Computed values

Formula	Space group	Case	Theory	Result
Cd2Zn2Te3S	Cm	-	Stillinger-Weber (force field)	Hill-averaged shear modulus G$_{H}$ 23.78 GPa; VRH-averaged elastic modulus E 62.41 GPa; frequency of the highest optical mode at Γ in the computed cell 393.5 cm^-1; ΔE$_{mix}$ vs. P3m1 CdZnTe$_{2}$ and P3m1 CdZnS$_{2}$ 32.71 meV per atom; Poisson's ratio (Hill) 0.312; speed of sound (longitudinal, polycrystalline) 3.947 km s⁻¹
D019 Ti3In	P63/mmc	Nb substituting for In, 1 in 6	OFR2	substitution energy E$_{sub}$ 1.21 eV